DFT results

Task: estimate the GFN1-xTB (tight binding) result for wurtzite GeSi (P6_3mc) (ε_biax = +4.5% in the (0001) plane, all other strains zero).
Answer: direction-averaged hole mass mh (harmonic mean) 0.185 m0, strain energy 45.09 meV/atom and direction-averaged in-plane stress σip (positive for tension) 5.904 GPa

Q: What does PET-OMAD-S (machine-learned potential) give for anti-CdI2-type Ti2O (P-3m1) (-4.5% biaxial strain in the (0001) plane, other dimensions held)?
A: The strain energy is 67.87 meV/atom and the direction-averaged in-plane stress σip (positive for tension) is -22.51 GPa.

Task: estimate the DFT-PBE result for Co2PdRuSi8 (P4/mmm) (at 8 GPa).
Answer: volume 13.5 Å3/atom

Q: What does DFT-PBE give for FeGaMo (I4mm) (+3.6% strain along the [001] axis, no transverse cell relaxation) (remark: doubtful)?
A: The electronic DOS in a window of about ±0.2 eV centered on the Fermi energy is 0.790 states/eV per atom and the average vF is 2.807 10⁵ m/s.

Task: estimate the SevenNet-0 (machine-learned potential) result for MoW (Cmme) ((001) plane strained biaxially by -1.6%) (remark: without LO-TO splitting).
Answer: maximum zone-center phonon frequency (no LO-TO splitting) 183 cm-1

Q: What does DFT-r2SCAN give for MoSSeTe2W (P3m1) ((0001) plane strained biaxially by +0.5%)?
A: The direction-averaged hole mass mh (harmonic mean) is 0.928 m0.

Q: What does DFT-PBEsol give for Na2ZnHfO4 (C2/m)?
A: The computed minimum direct band gap is 3.236 eV.

Q: What does r2SCAN+rVV10 give for PZT 50/50 (Pb2ZrTiO6) (I4/m)?
A: The computed minimum direct band gap is 2.617 eV.

Task: estimate the DFT-PBEsol result for GaIn5P6 (P-4m2).
Answer: electron band mass 0.06 m0

Q: What does DFT-PBE give for CuIr2Ni (I4/mmm) (constrained to the Co2NiCu lattice)?
A: The orientation-averaged ρλ product is 5.104 10⁻¹⁶ Ω m², the ab-plane ρ × λ is 4.487 10⁻¹⁶ Ω m² and the ρλ along the c-axis is 7.045 10⁻¹⁶ Ω m².

Task: estimate the DFT-PBE result for an ultrathin sheet of HfSe6TaZr (remark: doubtful).
Answer: electronic DOS in a window of about ±0.2 eV centered on the Fermi energy 0.426 states/eV per atom

Task: estimate the HSE06@PBE result for Ga3InSSe3 (P3m1).
Answer: computed band gap Eg 1.40 eV